ωB97M-V//r²SCAN+rVV10 with a CCSD(T) cluster correction gives the etch step (*NH)2(*O)SiF + HCl(g) → (*NH)(*O)SiClF···*NH2 (HCl adding across the Si-N back bond; NH in place of two of the site's O neighbours) on hydroxylated α-cristobalite SiO<sub>2</sub>(101) with 4.9 single silanols per nm² (1.63 nm^2 surface supercell) (remark: not checked against measurements) an adsorption energy before reaction (negative if bound) of -0.26 eV and a reaction energy ΔE<sub>r</sub> from the isolated reactants to the product of 0.10 eV. r²SCAN+rVV10 gives the reaction GeH3Cl(g) → GeH3* + Cl* (dissociative adsorption) at the two atoms of one dimer (bare Si and bare Si) on otherwise saturated Cl/Si(001)-(2×1) surface (slab area 2.36 nm² per cell) (remark: not checked against measurements) a reactant adsorption energy (negative if bound) of -0.89 eV and a ΔE from reactants at infinite separation to product of -2.84 eV. r²SCAN+rVV10 predicts that the reaction SiH4(g) → SiH3* + H* (dissociative adsorption; SiH3 goes to the Ge atom and H to the Si atom) at neighbouring atoms of two dimers in one row (bare Si and bare Ge) on adsorbate-free Si(001)-(2×1) (periodic surface cell, 2.36 nm²) (remark: not checked against measurements) has an adsorption energy before reaction (negative if bound) of -0.42 eV. rev-vdW-DF2//r²SCAN+rVV10 predicts that the reaction AsH3(g) → AsH2* + H* (dissociative adsorption) at the two atoms of one dimer (bare Si and bare Si) on clean Si(001)-(2×1) surface with one C substituted just below the reaction site (periodic surface cell, 2.36 nm²) (remark: not checked against measurements) has an adsorption energy before reaction (negative if bound) of -0.70 eV and an overall reaction energy, from the separated reactants to the product of -2.45 eV. ωB97M-V//r²SCAN+rVV10 predicts that the reaction SiH4(g) + H* → SiH3* + H2(g) (exchange with a surface group; the molecule's Si atom gives one of its own H atoms to the leaving group, and takes the surface's) at a surface Ge atom on H-terminated Ge(111) (periodic surface cell, 1.25 nm²) (remark: not checked against measurements) has an adsorption energy before reaction (negative if bound) of -0.18 eV, an E(separated products) − E(separated reactants) of -0.25 eV, a ΔE<sub>rxn</sub> from the separated reactants to the adsorbed products, prior to desorption of -0.29 eV and a product desorption energy of 0.04 eV. rev-vdW-DF2//r²SCAN+rVV10 gives the etch step (*N)3Si(OH) + H2O(g) → (*N)2Si(OH)2 + *NH (H2O breaking the Si-N back bond) on NH<sub>2</sub>/NH-terminated β-Si<sub>3</sub>N<sub>4</sub>(10-10) (4.5 NH<sub>2</sub>/nm², 4.5 NH/nm²) (supercell cross-section 1.32 nm²) (remark: not checked against measurements) a reactant adsorption energy (negative if bound) of -0.59 eV and a product energy relative to the separated reactants at the best site found of -0.27 eV.